Computed values

| crystal | case | theory | remark | ⟨q_Bader⟩ of cations in cation layer 1 (surface layer = 1, average of both faces) [e] | ⟨q_Bader⟩ of cations in cation layer 2 (surface layer = 1, average of both faces) [e] | ⟨q_Bader⟩ of cations in cation layer 3 (surface layer = 1, average of both faces) [e] | ⟨q_Bader⟩ of cations in cation layer 4 (surface layer = 1, average of both faces) [e] |
|---|---|---|---|---|---|---|---|
| free-standing (110) slab of polar orthorhombic (Pca21) ZrO₂ with 8 cation layers | polar axis c, with 1 × (O added as a peroxide) on each face per 37 Å² cell | r2SCAN+rVV10 | not checked against measurements | 2.62 | 2.67 | 2.69 | 2.68 |